Computed values

Q: What does r²SCAN give for a neutral Si vacancy (next to 2 Si, 3 Ti and 4 Zr) in ZrTiSi2 (space group P21/m) (32-atom cell, from the pure elements) (remark: doubtful: it includes the strain energy of another functional's geometry)?
A: The formation energy is 2.67 eV.

Task: estimate the TPSS result for a neutral Ge vacancy in ordered CoGe$_{0.25}$Si$_{0.75}$ (space group R3, no. 146) (32-atom cell, from the pure elements) (remark: doubtful: it includes the strain energy of another functional's geometry).
Answer: formation energy 2.19 eV

Task: estimate the optB88-vdW result for a neutral H interstitial in W2MoSi6 (space group Fmmm) (27-atom cell, from the pure elements) (remark: doubtful: it includes the strain energy of another functional's geometry).
Answer: formation energy 1.57 eV

Task: estimate the GGA-PBE result for a neutral Ga-on-Al antisite (site 2 of 5) in Al$_{5}$GaN$_{6}$ (space group Cm, no. 8) (36-atom cell, from the pure elements) (remark: doubtful: it includes the strain energy of another functional's geometry).
Answer: formation energy 2.03 eV

Q: What does PET-OMat-S (machine-learned potential) give for neutral interstitial Cl in NaCl-type AgCl (32-atom cell, Ag-rich)?
A: The formation energy is 1.35 eV.

Q: What does GGA-PBE give for a neutral Ni-on-Se antisite in NiSe$_{2}$ (space group Pa$\bar{3}$, no. 205) (24-atom cell, Ni-rich) (remark: doubtful: it includes the strain energy of another functional's geometry)?
A: The formation energy is 0.89 eV.

Task: estimate the r²SCAN result for a neutral O vacancy (site 5 of 6) in NbO$_{8}$Ti$_{3}$ (space group Pmm2, no. 25) (24-atom cell, from the pure elements).
Answer: formation energy 5.70 eV

Task: estimate the optB86b-vdW result for a neutral Ge vacancy (site 4 of 5) in ordered Sn$_{0.2}$Si$_{0.3}$Ge$_{0.5}$ (space group Cm, no. 8) (30-atom cell, from the pure elements) (remark: doubtful: it includes the strain energy of another functional's geometry).
Answer: formation energy 2.26 eV

Q: What does PBE+D3(BJ) give for a neutral S vacancy (site 1 of 6) in Cd$_{5}$HgS$_{6}$ (space group P3m1, no. 156) (36-atom cell, from the pure elements) (remark: doubtful: it includes the strain energy of another functional's geometry)?
A: The formation energy is 2.34 eV.

Task: estimate the r²SCAN result for a neutral H interstitial in TiNbSiGe (space group Cm) (32-atom cell, from the pure elements).
Answer: formation energy 0.83 eV

Task: estimate the r²SCAN result for a neutral Zr-on-Si antisite (site 1 of 2) in ordered Hf$_{0.5}$Zr$_{0.5}$SiO$_{4}$ (space group I$\bar{4}$m2, no. 119) (36-atom cell, from the pure elements) (remark: doubtful: it includes the strain energy of another functional's geometry).
Answer: formation energy 1.75 eV

Task: estimate the SevenNet-0 (machine-learned potential) result for a neutral S vacancy (site 5 of 6) in Hg$_{2}$MgS$_{6}$Zn$_{3}$ (space group Cm, no. 8) (24-atom cell, from the pure elements).
Answer: formation energy 1.66 eV

Task: estimate the LDA result for a neutral Ti vacancy (site 1 of 2) in O$_{8}$Ti$_{3}$W (space group Cmmm, no. 65) (24-atom cell, from the pure elements) (remark: doubtful: it includes the strain energy of another functional's geometry).
Answer: formation energy 4.98 eV

Q: What does PET-OMat-S (machine-learned potential) give for a neutral Mg vacancy (site 1 of 3) in Mg$_{3}$O$_{7}$Zn$_{4}$ (space group R3m, no. 160) (42-atom cell, from the pure elements)?
A: The formation energy is 7.99 eV.

Task: estimate the LDA result for a neutral Mo-on-Ge antisite in GeMoSi (space group I4mm, no. 107) (27-atom cell, from the pure elements).
Answer: formation energy 3.00 eV

Q: What does GGA-PBEsol give for neutral interstitial O in LiO$_{4}$Ti$_{2}$ (space group I4$_{1}$/amd, no. 141) (28-atom cell, from the pure elements)?
A: The formation energy is -0.45 eV.

Task: estimate the PET-OMAD-S (machine-learned potential) result for a neutral H interstitial in Na2H (space group P-3m1) (27-atom cell, H-rich).
Answer: formation energy -0.04 eV

Task: estimate the GGA-PBEsol result for a neutral Al vacancy in Cu2Sb-type AlGeMn (space group P4/nmm, no. 129) (24-atom cell, from the pure elements).
Answer: formation energy 1.46 eV

Task: estimate the SevenNet-0 (machine-learned potential) result for a neutral O interstitial in Te (space group Pm-3m) (32-atom cell, from the pure elements).
Answer: formation energy -0.56 eV

Task: estimate the PBEsol+D3(BJ) result for a neutral Zn-on-Mg antisite in Mg$_{2}$O$_{3}$Zn (space group P$\bar{3}$m1, no. 164) (24-atom cell, from the pure elements) (remark: doubtful: it includes the strain energy of another functional's geometry).
Answer: formation energy 2.84 eV

Task: estimate the MACE-MPA-0 (machine-learned potential) result for neutral Li in an interstitial position in ordered In$_{0.5}$Al$_{0.5}$As$_{0.5}$P$_{0.5}$ (space group Pmm2, no. 25) (32-atom cell, from the pure elements).
Answer: formation energy -0.40 eV

Q: What does GGA-PBEsol give for a neutral Si vacancy (site 2 of 3) in CSi$_{5}$ (space group I$\bar{4}$m2, no. 119) (54-atom cell, Si-rich)?
A: The formation energy is 0.85 eV.

Task: estimate the PET-OMat-S (machine-learned potential) result for a neutral Cs vacancy in AgCl$_{6}$Cs$_{2}$In double perovskite (space group Fm$\bar{3}$m, no. 225) (30-atom cell, from the pure elements).
Answer: formation energy 4.77 eV

Q: What does GGA-PBEsol give for a neutral Al vacancy (next to 4 Sb) in Ga2Al3PSb4 (space group Cm) (30-atom cell, from the pure elements) (remark: doubtful)?
A: The formation energy is 1.94 eV.

Q: What does GGA-PBEsol give for a neutral Al-on-Co antisite (site 2 of 3) in Co7Al9 (space group Pm-3m) (32-atom cell, Co-rich)?
A: The formation energy is 2.30 eV.

Q: What does GGA-PBEsol give for a neutral O vacancy (next to 3 Sn) in SnGeO4 (space group Pmn21) (24-atom cell, from the pure elements)?
A: The formation energy is 3.94 eV.

Task: estimate the GGA-PBEsol result for a neutral Co-on-Ti antisite (site 1 of 2) in CoNiO$_{6}$Ti$_{2}$ (space group R3, no. 146) (40-atom cell, from the pure elements) (remark: not the ground state).
Answer: formation energy 6.13 eV

Q: What does MACE-MPA-0 (machine-learned potential) give for a neutral Sc vacancy in ScTiN2 (space group R-3m) (28-atom cell, from the pure elements)?
A: The formation energy is 4.05 eV.

Q: What does MACE-MPA-0 (machine-learned potential) give for a neutral N vacancy (site 2 of 3) in N$_{6}$Sc$_{5}$Y (space group P$\bar{3}$m1, no. 164) (36-atom cell, from the pure elements)?
A: The formation energy is 2.95 eV.

Q: What does GGA-PBEsol give for a neutral W vacancy (site 2 of 2) in ordered W$_{0.75}$Mo$_{0.25}$Si$_{2}$ (space group P2/m, no. 10) (24-atom cell, from the pure elements)?
A: The formation energy is 3.26 eV.

Q: What does r2SCAN+rVV10 give for a neutral Al-on-In antisite in ordered Sc$_{0.5}$In$_{0.25}$Al$_{0.25}$N (space group Pmm2, no. 25) (32-atom cell, from the pure elements) (remark: doubtful: it includes the strain energy of another functional's geometry)?
A: The formation energy is -2.90 eV.

Task: estimate the GGA-PBE result for neutral interstitial N in Ge$_{3}$N$_{4}$ (space group I$\bar{4}$3d, no. 220) (28-atom cell, Ge-rich).
Answer: formation energy 3.96 eV